Calculated properties

When gaseous Mo(C6H6)2 (10 Pa in 100 Pa of N2) is calculated with unimolecular rate theory on ωB97M(2)//PBE0-D3(BJ) (remark: the same calculation in ωB97M-V missed its lab check on main-group rates), the lg(k_upper / s⁻¹) at 100 °C, one-step unimolecular decomposition, sum over channels is -33.4, the lg(k_upper / s⁻¹) at 200 °C, one-step unimolecular decomposition, sum over channels is -22.4, the lg(k_upper / s⁻¹) at 300 °C, one-step unimolecular decomposition, sum over channels is -15.2, the lg(k_upper / s⁻¹) at 400 °C, one-step unimolecular decomposition, sum over channels is -10.2 and the T(k_tot,upper = 0.01 s⁻¹) for one-step unimolecular decomposition is 670 °C.

When gaseous Al(N(CH3)2)2(MeCp) (10 Pa in 100 Pa of N2) is calculated with unimolecular rate theory on ωB97M-V//PBE0-D3(BJ) (remark: this method missed its lab check on main-group rates), the lg(k_upper / s⁻¹) at 100 °C, one-step unimolecular decomposition, sum over channels is -12.3, the lg(k_upper / s⁻¹) at 200 °C, one-step unimolecular decomposition, sum over channels is -6.5, the lg(k_upper / s⁻¹) at 300 °C, one-step unimolecular decomposition, sum over channels is -2.3, the lg(k_upper / s⁻¹) at 400 °C, one-step unimolecular decomposition, sum over channels is 0.6 and the T(k_tot,upper = 0.01 s⁻¹) for one-step unimolecular decomposition is 305 °C.

We ran unimolecular rate theory on ωB97M-V//PBE0-D3(BJ) on gaseous CH3C(O)CHO (10 Pa in 100 Pa of N2) (remark: this method missed its lab check on main-group rates; faster routes may be missing) and found that its lg(k_upper / s⁻¹) at 100 °C, one-step unimolecular decomposition, sum over channels is -23.1, its lg(k_upper / s⁻¹) at 200 °C, one-step unimolecular decomposition, sum over channels is -14.5, its lg(k_upper / s⁻¹) at 300 °C, one-step unimolecular decomposition, sum over channels is -9.1, its lg(k_upper / s⁻¹) at 400 °C, one-step unimolecular decomposition, sum over channels is -5.5 and its T(k_tot,upper = 0.01 s⁻¹) for one-step unimolecular decomposition is 540 °C.

When gaseous HfI4 (10 Pa in 100 Pa of N2) is calculated with unimolecular rate theory on r²SCAN-D4//PBE0-D3(BJ) (remark: the same calculation in ωB97M-V missed its lab check on main-group rates), the lg(k_upper / s⁻¹) at 100 °C, one-step unimolecular decomposition, sum over channels is -31.6, the lg(k_upper / s⁻¹) at 200 °C, one-step unimolecular decomposition, sum over channels is -21.5, the lg(k_upper / s⁻¹) at 300 °C, one-step unimolecular decomposition, sum over channels is -15.2 and the lg(k_upper / s⁻¹) at 400 °C, one-step unimolecular decomposition, sum over channels is -11.0.

We ran unimolecular rate theory on PBE0-D3(BJ) on gaseous CH3Cl (10 Pa in 100 Pa of N2) (remark: the same calculation in ωB97M-V missed its lab check on main-group rates) and found that its lg(k_upper / s⁻¹) at 100 °C, one-step unimolecular decomposition, sum over channels is -35.5, its lg(k_upper / s⁻¹) at 200 °C, one-step unimolecular decomposition, sum over channels is -25.4, its lg(k_upper / s⁻¹) at 300 °C, one-step unimolecular decomposition, sum over channels is -18.8 and its lg(k_upper / s⁻¹) at 400 °C, one-step unimolecular decomposition, sum over channels is -14.2.

We ran unimolecular rate theory on CCSD(T)//PBE0-D3(BJ) on gaseous CH3C(CH2)CCH (10 Pa in 100 Pa of N2) (remark: the same calculation in ωB97M-V missed its lab check on main-group rates; faster routes may be missing) and found that its lg(k_upper / s⁻¹) at 100 °C, one-step unimolecular decomposition, sum over channels is -34.8, its lg(k_upper / s⁻¹) at 200 °C, one-step unimolecular decomposition, sum over channels is -23.4, its lg(k_upper / s⁻¹) at 300 °C, one-step unimolecular decomposition, sum over channels is -16.0, its lg(k_upper / s⁻¹) at 400 °C, one-step unimolecular decomposition, sum over channels is -10.8 and its T(k_tot,upper = 0.01 s⁻¹) for one-step unimolecular decomposition is 685 °C.

When gaseous Nb(CH3)3Cl2 (10 Pa in 100 Pa of N2) is calculated with unimolecular rate theory on r²SCAN-D4//PBE0-D3(BJ) (remark: the same calculation in ωB97M-V missed its lab check on main-group rates; faster routes may be missing), the lg(k_upper / s⁻¹) at 100 °C, one-step unimolecular decomposition, sum over channels is -6.6, the lg(k_upper / s⁻¹) at 200 °C, one-step unimolecular decomposition, sum over channels is -1.4, the lg(k_upper / s⁻¹) at 300 °C, one-step unimolecular decomposition, sum over channels is 2.1, the lg(k_upper / s⁻¹) at 400 °C, one-step unimolecular decomposition, sum over channels is 4.1 and the T(k_tot,upper = 0.01 s⁻¹) for one-step unimolecular decomposition is 185 °C.

We ran unimolecular rate theory on CCSD(T)//PBE0-D3(BJ) on gaseous CH3CHCHC(CH3)O (10 Pa in 100 Pa of N2) (remark: the same calculation in ωB97M-V missed its lab check on main-group rates; faster routes may be missing) and found that its lg(k_upper / s⁻¹) at 100 °C, one-step unimolecular decomposition, sum over channels is -30.8, its lg(k_upper / s⁻¹) at 200 °C, one-step unimolecular decomposition, sum over channels is -20.3, its lg(k_upper / s⁻¹) at 300 °C, one-step unimolecular decomposition, sum over channels is -13.4, its lg(k_upper / s⁻¹) at 400 °C, one-step unimolecular decomposition, sum over channels is -8.5 and its T(k_tot,upper = 0.01 s⁻¹) for one-step unimolecular decomposition is 605 °C.

When gaseous CH3CH2CHCH2 (10 Pa in 100 Pa of N2) is calculated with unimolecular rate theory on ωB97M(2)//PBE0-D3(BJ) (remark: the same calculation in ωB97M-V missed its lab check on main-group rates; faster routes may be missing), the lg(k_upper / s⁻¹) at 100 °C, one-step unimolecular decomposition, sum over channels is -26.3, the lg(k_upper / s⁻¹) at 200 °C, one-step unimolecular decomposition, sum over channels is -16.8, the lg(k_upper / s⁻¹) at 300 °C, one-step unimolecular decomposition, sum over channels is -10.7, the lg(k_upper / s⁻¹) at 400 °C, one-step unimolecular decomposition, sum over channels is -6.3 and the T(k_tot,upper = 0.01 s⁻¹) for one-step unimolecular decomposition is 545 °C.

When gaseous TaH3Cp2 (10 Pa in 100 Pa of N2) is calculated with unimolecular rate theory on PBE0-D3(BJ) (remark: the same calculation in ωB97M-V missed its lab check on main-group rates; the fastest channel needs a change of spin, so may be far slower), the lg(k_upper / s⁻¹) at 100 °C, one-step unimolecular decomposition, sum over channels is -0.2, the lg(k_upper / s⁻¹) at 200 °C, one-step unimolecular decomposition, sum over channels is 3.6, the lg(k_upper / s⁻¹) at 300 °C, one-step unimolecular decomposition, sum over channels is 5.7, the lg(k_upper / s⁻¹) at 400 °C, one-step unimolecular decomposition, sum over channels is 6.4 and the T(k_tot,upper = 0.01 s⁻¹) for one-step unimolecular decomposition is 65 °C.

When gaseous CH2ICHO (10 Pa in 100 Pa of N2) is calculated with unimolecular rate theory on PBE0-D3(BJ) (remark: the same calculation in ωB97M-V missed its lab check on main-group rates; faster routes may be missing), the lg(k_upper / s⁻¹) at 100 °C, one-step unimolecular decomposition, sum over channels is -12.0, the lg(k_upper / s⁻¹) at 200 °C, one-step unimolecular decomposition, sum over channels is -6.6, the lg(k_upper / s⁻¹) at 300 °C, one-step unimolecular decomposition, sum over channels is -3.2, the lg(k_upper / s⁻¹) at 400 °C, one-step unimolecular decomposition, sum over channels is -0.9 and the T(k_tot,upper = 0.01 s⁻¹) for one-step unimolecular decomposition is 350 °C.

We ran unimolecular rate theory on PBE0-D3(BJ) on gaseous RhF3 (10 Pa in 100 Pa of N2) (remark: the same calculation in ωB97M-V missed its lab check on main-group rates) and found that its lg(k_upper / s⁻¹) at 100 °C, one-step unimolecular decomposition, sum over channels is -21.2, its lg(k_upper / s⁻¹) at 200 °C, one-step unimolecular decomposition, sum over channels is -14.2, its lg(k_upper / s⁻¹) at 300 °C, one-step unimolecular decomposition, sum over channels is -9.8, its lg(k_upper / s⁻¹) at 400 °C, one-step unimolecular decomposition, sum over channels is -6.8 and its T(k_tot,upper = 0.01 s⁻¹) for one-step unimolecular decomposition is 660 °C.

We ran unimolecular rate theory on PBE0-D3(BJ) on gaseous Al(hfac)(CH3)2 (10 Pa in 100 Pa of N2, hfac: hexafluoroacetylacetonate) (remark: the same calculation in ωB97M-V missed its lab check on main-group rates; faster routes may be missing) and found that its lg(k_upper / s⁻¹) at 100 °C, one-step unimolecular decomposition, sum over channels is -16.5, its lg(k_upper / s⁻¹) at 200 °C, one-step unimolecular decomposition, sum over channels is -9.2, its lg(k_upper / s⁻¹) at 300 °C, one-step unimolecular decomposition, sum over channels is -4.4, its lg(k_upper / s⁻¹) at 400 °C, one-step unimolecular decomposition, sum over channels is -1.0 and its T(k_tot,upper = 0.01 s⁻¹) for one-step unimolecular decomposition is 370 °C.

When gaseous AlCl (10 Pa in 100 Pa of N2) is calculated with unimolecular rate theory on ωB97M(2)//PBE0-D3(BJ) (remark: the same calculation in ωB97M-V missed its lab check on main-group rates), the lg(k_upper / s⁻¹) at 100 °C, one-step unimolecular decomposition, sum over channels is -63.6, the lg(k_upper / s⁻¹) at 200 °C, one-step unimolecular decomposition, sum over channels is -48.7, the lg(k_upper / s⁻¹) at 300 °C, one-step unimolecular decomposition, sum over channels is -39.1 and the lg(k_upper / s⁻¹) at 400 °C, one-step unimolecular decomposition, sum over channels is -32.3.

When gaseous WO2F (10 Pa in 100 Pa of N2) is calculated with unimolecular rate theory on r²SCAN-D4//PBE0-D3(BJ) (remark: the same calculation in ωB97M-V missed its lab check on main-group rates), the lg(k_upper / s⁻¹) at 100 °C, one-step unimolecular decomposition, sum over channels is -71.2, the lg(k_upper / s⁻¹) at 200 °C, one-step unimolecular decomposition, sum over channels is -53.3, the lg(k_upper / s⁻¹) at 300 °C, one-step unimolecular decomposition, sum over channels is -41.8 and the lg(k_upper / s⁻¹) at 400 °C, one-step unimolecular decomposition, sum over channels is -33.7.

We ran unimolecular rate theory on ωB97M-V//PBE0-D3(BJ) on gaseous Si2H6 (10 Pa in 100 Pa of N2) (remark: this method missed its lab check on main-group rates) and found that its lg(k_upper / s⁻¹) at 100 °C, one-step unimolecular decomposition, sum over channels is -13.7, its lg(k_upper / s⁻¹) at 200 °C, one-step unimolecular decomposition, sum over channels is -7.6, its lg(k_upper / s⁻¹) at 300 °C, one-step unimolecular decomposition, sum over channels is -3.8, its lg(k_upper / s⁻¹) at 400 °C, one-step unimolecular decomposition, sum over channels is -1.2 and its T(k_tot,upper = 0.01 s⁻¹) for one-step unimolecular decomposition is 365 °C.

We ran unimolecular rate theory on CCSD(T)//PBE0-D3(BJ) on gaseous NbH3Cp2 (10 Pa in 100 Pa of N2) (remark: the same calculation in ωB97M-V missed its lab check on main-group rates; the fastest channel needs a change of spin, so may be far slower) and found that its lg(k_upper / s⁻¹) at 100 °C, one-step unimolecular decomposition, sum over channels is 3.8, its lg(k_upper / s⁻¹) at 200 °C, one-step unimolecular decomposition, sum over channels is 5.7, its lg(k_upper / s⁻¹) at 300 °C, one-step unimolecular decomposition, sum over channels is 6.4 and its lg(k_upper / s⁻¹) at 400 °C, one-step unimolecular decomposition, sum over channels is 6.7.

We ran unimolecular rate theory on r²SCAN-D4//PBE0-D3(BJ) on gaseous RuCp2 (10 Pa in 100 Pa of N2) (remark: the same calculation in ωB97M-V missed its lab check on main-group rates) and found that its lg(k_upper / s⁻¹) at 100 °C, one-step unimolecular decomposition, sum over channels is -45.7, its lg(k_upper / s⁻¹) at 200 °C, one-step unimolecular decomposition, sum over channels is -32.2, its lg(k_upper / s⁻¹) at 300 °C, one-step unimolecular decomposition, sum over channels is -23.3 and its lg(k_upper / s⁻¹) at 400 °C, one-step unimolecular decomposition, sum over channels is -17.1.

We ran unimolecular rate theory on PBE0-D3(BJ) on gaseous CH2C(OH)CHCO (10 Pa in 100 Pa of N2) (remark: the same calculation in ωB97M-V missed its lab check on main-group rates; faster routes may be missing; the fastest channel needs a change of spin, so may be far slower; a species has a lower, rearranged form) and found that its lg(k_upper / s⁻¹) at 100 °C, one-step unimolecular decomposition, sum over channels is -22.2, its lg(k_upper / s⁻¹) at 200 °C, one-step unimolecular decomposition, sum over channels is -14.6, its lg(k_upper / s⁻¹) at 300 °C, one-step unimolecular decomposition, sum over channels is -9.2, its lg(k_upper / s⁻¹) at 400 °C, one-step unimolecular decomposition, sum over channels is -5.2 and its T(k_tot,upper = 0.01 s⁻¹) for one-step unimolecular decomposition is 515 °C.

We ran unimolecular rate theory on ωB97M(2)//PBE0-D3(BJ) on gaseous Al(hfac)I2 (10 Pa in 100 Pa of N2, hfac: hexafluoroacetylacetonate) (remark: the same calculation in ωB97M-V missed its lab check on main-group rates) and found that its lg(k_upper / s⁻¹) at 100 °C, one-step unimolecular decomposition, sum over channels is -23.2, its lg(k_upper / s⁻¹) at 200 °C, one-step unimolecular decomposition, sum over channels is -14.8, its lg(k_upper / s⁻¹) at 300 °C, one-step unimolecular decomposition, sum over channels is -9.3, its lg(k_upper / s⁻¹) at 400 °C, one-step unimolecular decomposition, sum over channels is -5.4 and its T(k_tot,upper = 0.01 s⁻¹) for one-step unimolecular decomposition is 520 °C.

When gaseous SiF2 (10 Pa in 100 Pa of N2) is calculated with unimolecular rate theory on ωB97M(2)//PBE0-D3(BJ) (remark: the same calculation in ωB97M-V missed its lab check on main-group rates), the lg(k_upper / s⁻¹) at 100 °C, one-step unimolecular decomposition, sum over channels is -79.3, the lg(k_upper / s⁻¹) at 200 °C, one-step unimolecular decomposition, sum over channels is -60.5, the lg(k_upper / s⁻¹) at 300 °C, one-step unimolecular decomposition, sum over channels is -48.2 and the lg(k_upper / s⁻¹) at 400 °C, one-step unimolecular decomposition, sum over channels is -39.6.

When gaseous Hdmpd (10 Pa in 100 Pa of N2, Hdmpd: 2,4-dimethyl-1,3-pentadiene, dmpd: 2,4-dimethylpentadienyl) is calculated with unimolecular rate theory on ωB97M(2)//PBE0-D3(BJ) (remark: the same calculation in ωB97M-V missed its lab check on main-group rates; faster routes may be missing), the lg(k_upper / s⁻¹) at 100 °C, one-step unimolecular decomposition, sum over channels is -32.8, the lg(k_upper / s⁻¹) at 200 °C, one-step unimolecular decomposition, sum over channels is -21.8, the lg(k_upper / s⁻¹) at 300 °C, one-step unimolecular decomposition, sum over channels is -14.6, the lg(k_upper / s⁻¹) at 400 °C, one-step unimolecular decomposition, sum over channels is -9.5 and the T(k_tot,upper = 0.01 s⁻¹) for one-step unimolecular decomposition is 640 °C.

We ran unimolecular rate theory on r²SCAN-D4//PBE0-D3(BJ) on gaseous CH3NHCHCH2 (10 Pa in 100 Pa of N2) (remark: the same calculation in ωB97M-V missed its lab check on main-group rates; faster routes may be missing) and found that its lg(k_upper / s⁻¹) at 100 °C, one-step unimolecular decomposition, sum over channels is -18.9, its lg(k_upper / s⁻¹) at 200 °C, one-step unimolecular decomposition, sum over channels is -11.1, its lg(k_upper / s⁻¹) at 300 °C, one-step unimolecular decomposition, sum over channels is -6.2, its lg(k_upper / s⁻¹) at 400 °C, one-step unimolecular decomposition, sum over channels is -2.8 and its T(k_tot,upper = 0.01 s⁻¹) for one-step unimolecular decomposition is 435 °C.

We ran unimolecular rate theory on CCSD(T)//PBE0-D3(BJ) on gaseous NbF3 (10 Pa in 100 Pa of N2) (remark: the same calculation in ωB97M-V missed its lab check on main-group rates; a ground state's spin is unsure) and found that its lg(k_upper / s⁻¹) at 100 °C, one-step unimolecular decomposition, sum over channels is -61.3, its lg(k_upper / s⁻¹) at 200 °C, one-step unimolecular decomposition, sum over channels is -45.6, its lg(k_upper / s⁻¹) at 300 °C, one-step unimolecular decomposition, sum over channels is -35.4 and its lg(k_upper / s⁻¹) at 400 °C, one-step unimolecular decomposition, sum over channels is -28.3.

We ran unimolecular rate theory on PBE0-D3(BJ) on gaseous Pt(CH3)2(cod) (10 Pa in 100 Pa of N2, cod: 1,5-cyclooctadiene) (remark: the same calculation in ωB97M-V missed its lab check on main-group rates; faster routes may be missing) and found that its lg(k_upper / s⁻¹) at 100 °C, one-step unimolecular decomposition, sum over channels is -12.5, its lg(k_upper / s⁻¹) at 200 °C, one-step unimolecular decomposition, sum over channels is -5.6, its lg(k_upper / s⁻¹) at 300 °C, one-step unimolecular decomposition, sum over channels is -1.1, its lg(k_upper / s⁻¹) at 400 °C, one-step unimolecular decomposition, sum over channels is 2.0 and its T(k_tot,upper = 0.01 s⁻¹) for one-step unimolecular decomposition is 275 °C.

When gaseous Si(CH3)3(N(CH3)2) (10 Pa in 100 Pa of N2) is calculated with unimolecular rate theory on ωB97M-V//PBE0-D3(BJ) (remark: this method missed its lab check on main-group rates; faster routes may be missing), the lg(k_upper / s⁻¹) at 100 °C, one-step unimolecular decomposition, sum over channels is -29.4, the lg(k_upper / s⁻¹) at 200 °C, one-step unimolecular decomposition, sum over channels is -19.1, the lg(k_upper / s⁻¹) at 300 °C, one-step unimolecular decomposition, sum over channels is -12.3, the lg(k_upper / s⁻¹) at 400 °C, one-step unimolecular decomposition, sum over channels is -7.6 and the T(k_tot,upper = 0.01 s⁻¹) for one-step unimolecular decomposition is 575 °C.

We ran unimolecular rate theory on ωB97M-V//PBE0-D3(BJ) on gaseous cyclo[CH(SiCl3)CHCHCHCH] (10 Pa in 100 Pa of N2) (remark: this method missed its lab check on main-group rates; faster routes may be missing) and found that its lg(k_upper / s⁻¹) at 100 °C, one-step unimolecular decomposition, sum over channels is -24.8, its lg(k_upper / s⁻¹) at 200 °C, one-step unimolecular decomposition, sum over channels is -15.4, its lg(k_upper / s⁻¹) at 300 °C, one-step unimolecular decomposition, sum over channels is -9.2, its lg(k_upper / s⁻¹) at 400 °C, one-step unimolecular decomposition, sum over channels is -4.9 and its T(k_tot,upper = 0.01 s⁻¹) for one-step unimolecular decomposition is 490 °C.